Simulation summary

When Ba2Zr3MoF20 [P1] is calculated with HSE, the calculated band-gap energy is 3.67 eV. We ran HSE on BaHfSi3O9 [P-6c2] and found that its calculated direct gap Eg^dir is 6.67 eV. When ZrNb5C5 [C2/m] is calculated with r²SCAN, the heat of formation is -0.71 eV atom⁻¹. We ran r2SCAN+U on ZnNiGeO4 [P4122] and found that its V/N is 10.2 Å³/atom. We ran r²SCAN on Sr2GeO4 [P21/c] and found that its self-trapped electron level depth is 2.63 eV and its electron self-trapping energy is 0.45 eV. When CaMg4Sn2 [P42/mnm] is calculated with r²SCAN, the shear modulus G is 23 GPa and the E-modulus is 59 GPa. When the point defect Al(i) in Mg2InSbN4 [Pmn21] is calculated with r²SCAN (remark: may include the filling of a band), the insertion voltage for a single Al atom is -0.78 V. When BaSrCaSeO6 [F-43m] is calculated with r²SCAN, the net magnetization is 0.00 μB/atom. We ran r2SCAN+rVV10 on RuGa2 [Fddd] and found that its shear modulus G is 104 GPa and its E-modulus is 263 GPa. When a Zr6AuIn(221) slab [Pm-3] is calculated with r²SCAN, the surface energy per unit area is 1.85 J/m2. We ran r²SCAN on Y2N [P-3m1] and found that its density ρ is 5.03 g/cc, its cohesive energy is 5.59 eV atom⁻¹ and its Fermi-level density of states is 0.418 per eV per atom. We ran r²SCAN on a HfTa3Ga2(133) slab [Fmm2] and found that its surface energy per unit area is 2.79 J/m2.